DFT results

HSE06 ΔSCF on r²SCAN geometries gives a Zn atom (with a share of the trapped electrons; neighbours O at 1.92 and 1.98 Å; nearest metal Zn at 2.49 Å; 3.0 Å from the defect) at interstitial H (charge -1; as a hydroxyl; nearest metals Zn at 2.4 Å, Zn at 2.4 Å, Zn at 2.4 Å, Zn at 2.6 Å and Zn at 2.7 Å) in amorphous indium-zinc oxide (1:5 In:Zn) (remark: not checked against measurements; a learned potential made the glass; metals trap two of the electrons, and in HSE06 such forms are almost never as stable as charge +1; includes a lasting rearrangement of the glass; without the cell's charged background, about 0.2 eV higher per unit of positive charge) a Zn 2p core-level shift (CLS) from the mean Zn binding energy in the pristine film of 0.73 eV.